{"compound": "CaO3PdSr", "space_group": "C2/m", "method": "r2SCAN meta-GGA", "average electron effective mass [m0]": 0.50}
{"compound": "ErLu2N3", "space_group": "P-3m1", "method": "r2SCAN meta-GGA", "average electron effective mass [m0]": 0.18}
{"compound": "LiMn(SO4)(OH)", "space_group": "P21/c", "method": "r2SCAN+U", "average electron effective mass [m0]": 0.58}
{"compound": "Sb3SeBr4Cl3", "space_group": "P3m1", "method": "r2SCAN+rVV10", "average electron effective mass [m0]": 0.50}
{"compound": "CsDyGeI6", "space_group": "P312", "method": "r2SCAN+rVV10", "average electron effective mass [m0]": 3.30}
{"compound": "Cl8Mn2NaRb3", "space_group": "P-3m1", "method": "r2SCAN+U+rVV10", "average electron effective mass [m0]": 0.59}
{"compound": "BiScO3", "space_group": "C2/c", "method": "r2SCAN meta-GGA", "average electron effective mass [m0]": 0.55}
{"compound": "AgBr6InSn2", "space_group": "R3", "method": "r2SCAN+rVV10", "average electron effective mass [m0]": 0.77}
{"compound": "C2H3Cl3GaN", "space_group": "Pnma", "method": "r2SCAN+rVV10", "average electron effective mass [m0]": 1.10}
{"compound": "HfK2O6Te", "space_group": "Fm-3m", "method": "r2SCAN meta-GGA", "average electron effective mass [m0]": 0.44}
{"compound": "CaGe2O6Zn", "space_group": "C2/c", "method": "r2SCAN meta-GGA", "average electron effective mass [m0]": 0.39}
{"compound": "C11H11IN2O2", "space_group": "P-1", "method": "r2SCAN+rVV10", "average electron effective mass [m0]": 6.20}